Compound  Case  Theory  Remark  Result
SiO$_{2}$ on Si$_{0.75}$Ge$_{0.25}$(001) strained to the silicon lattice  Si dangling bond (backed by two Si and one Ge, a centre of the Pb family) with added S near the interface, 0.9 Å into the Si0.75Ge0.25 from interface 1  hybrid DFT (HSE06)  one site in one model; a lower structure may be missing; the passivant also bonds to other atoms; the defect moves or rebonds away from this site; this method missed its lab check  E(+1/0) − E$_{V}$, with E$_{V}$ of Si$_{0.75}$Ge$_{0.25}$ 0.15 eV
Cu on Si's site near the interface of pseudomorphic Si0.75Ge0.25 on Si(001)  2.0 Å into the Si0.75Ge0.25 from interface 1, at a site bonded to 4 Si  hybrid DFT (HSE06)  one site in one model; one charge is only metastable  E(+1/0) − E$_{V}$, with E$_{V}$ of Si$_{0.75}$Ge$_{0.25}$ -0.05 eV; energy from the +1/0 defect transition level up to the Si$_{0.75}$Ge$_{0.25}$ CBM 0.96 eV; Fermi energy relative to the Si VBM at which charge states +1 and 0 are equally stable 0.21 eV; trap level depth E$_{c}$ − E$_{t}$ for the +1/0 transition, relative to E$_{c}$ of silicon 0.92 eV; E(-2/-3) − E$_{V}$, with E$_{V}$ of Si$_{0.75}$Ge$_{0.25}$ 1.08 eV; energy from the -2/-3 defect transition level up to the Si$_{0.75}$Ge$_{0.25}$ CBM -0.16 eV